Cs3W2Cl9 [P63/mmc] by r²SCAN+U+rVV10 -> ΔE to next VB (same spin) 0.00 eV
MnSnGeO5 [C2/c] by r²SCAN+U -> ΔE to next VB (same spin) 0.36 eV
TlMgMnCl6 [P-3] by r²SCAN+U+rVV10 -> ΔE to next VB (same spin) 0.00 eV
RbSrCrF6 [Imma] by r²SCAN+U -> ΔE to next VB (same spin) 0.00 eV, splitting between the highest spin-up and highest spin-down valence states 1.87 eV
CoSO4 [Pnma] by r²SCAN+U -> ΔE to next VB (same spin) 0.00 eV
MnPaSe3 [Cmcm] by DFT-r2SCAN -> ΔE to next VB (same spin) 0.72 eV
Cs4CmO4 [C2/m] by r²SCAN+rVV10 -> ΔE to next VB (same spin) 0.25 eV
CdRuTeO6 [P-31c] by DFT-r2SCAN -> ΔE to next VB (same spin) 0.51 eV
GdDyZn2As2O2 [P4mm] by DFT-r2SCAN -> ΔE to next VB (same spin) 0.00 eV
strontium nickel molybdate [I4/m] by r²SCAN+U -> ΔE to next VB (same spin) 0.15 eV
Mg4VN4 [P-1] by DFT-r2SCAN -> ΔE to next VB (same spin) 0.02 eV
Cs3InV2Cl9 [C2/m] by r²SCAN+U+rVV10 -> ΔE to next VB (same spin) 0.07 eV
barium manganese carbonate [R-3] by r²SCAN+U -> ΔE to next VB (same spin) 0.18 eV
Na3TiP3O9N [P1] by r²SCAN+U -> ΔE to next VB (same spin) 0.00 eV, splitting between the highest spin-up and highest spin-down valence states 2.47 eV
RbPuMo2O8 [P-3m1] by DFT-r2SCAN -> ΔE to next VB (same spin) 0.13 eV
Ag2PbAuCl6 [P-1] by r²SCAN+rVV10 -> ΔE to next VB (same spin) 0.17 eV
KMnCl2F [P4/mmm] by r²SCAN+U -> ΔE to next VB (same spin) 0.31 eV
Na3Li3CoCl8 [R-3m] by r²SCAN+U -> ΔE to next VB (same spin) 0.08 eV
Na3AmI6 [C2] by r²SCAN+rVV10 -> ΔE to next VB (same spin) 0.00 eV
CsMnCmSe3 [Cmcm] by r²SCAN+rVV10 -> ΔE to next VB (same spin) 0.00 eV
Cs3RbMn2Cl8 [P-3m1] by r²SCAN+U+rVV10 -> ΔE to next VB (same spin) 0.00 eV
Mn3VO8 [Cmc21] by r²SCAN+U -> ΔE to next VB (same spin) 0.00 eV
Cs2AgRuCl6 [Fm-3m] by r²SCAN+rVV10 -> ΔE to next VB (same spin) 0.00 eV
Ba3Sr5Mo8O24 [P222] by r²SCAN+U -> ΔE to next VB (same spin) 0.01 eV
Ca4Ru2O9 [P21/c] by DFT-r2SCAN -> ΔE to next VB (same spin) 0.00 eV
Na2CeCrF8 [P-1] by r²SCAN+U -> ΔE to next VB (same spin) 2.26 eV
Cs2TaAt6 [I4/mmm] by r²SCAN+rVV10 -> ΔE to next VB (same spin) 0.95 eV
RbPb2PuBr8 [P2/m] by r²SCAN+rVV10 -> ΔE to next VB (same spin) 0.17 eV, splitting between the highest spin-up and highest spin-down valence states 1.19 eV
Li2TlCeBr6 [R3] by r²SCAN+U -> ΔE to next VB (same spin) 0.61 eV, splitting between the highest spin-up and highest spin-down valence states 0.61 eV
Cs2ReBr5F [I4mm] by r²SCAN+rVV10 -> ΔE to next VB (same spin) 0.07 eV
Ba2LaOsO6 [Fm-3m] by DFT-r2SCAN -> ΔE to next VB (same spin) 0.33 eV
Fe2CrO5 [C2/c] by r²SCAN+U -> ΔE to next VB (same spin) 0.00 eV